Computed values

Cr5MoSi2 in P-4m2 was studied in HSE12s+SOC, where its volume equals 12 Å³/atom.

Within r²SCAN, ZrTiW in Imma is found to have a density of states within about 0.2 eV of the Fermi level of 1.357 states/eV per atom, a Drude plasma energy (mean over directions) of 3.410 eV and a resistivity times mean free path, ρλ (mean over directions) of 12.14 10⁻¹⁶ Ω m².

Within r²SCAN, InGa3P2Sb2 in P3m1 (remark: without LO-TO splitting) is found to have a highest zone-center phonon of 350 cm-1.

Within LDA, Ag2HfBr6 in P-31m (remark: doubtful) is found to have an electron effective mass of 0.97 m_e.

Within r²SCAN, MgPb3SeTe3 in R3m is found to have a formation energy of -0.6 eV/atom.

CdTl₄P₄S in R3m (at 1.5 GPa) was studied in HSE06, where its volume equals 26 Å³/atom.

Within vdW-DF3-opt2, ZrNbSe₂Te₂ in P2/m is found to have a density of states within about 0.2 eV of the Fermi level of 0.533 states/eV per atom.

Within HSE06, ZrGeO4 in I41/a (-0.75% biaxial strain in the (001) plane) is found to have a lowest optical phonon at the zone centre (negative if imaginary) of 169.9 cm⁻¹.

Within PBEsol, Ni2In-type SrF₂ is found to have a calculated band gap of 6.0 eV.

Sc₄N₃ in Pm3̄m was studied in r²SCAN, where its resistivity at 300 K equals 45 μΩ cm.

Within HSE06+D3(BJ), VNIBr₃ in P1̄ (on the lattice of VNICl3) (remark: without LO-TO splitting) is found to have a highest zone-center phonon of 1117 cm-1.

Within PBEsol, CuAg₇Ge in Imm2 is found to have a bulk modulus of 118 GPa.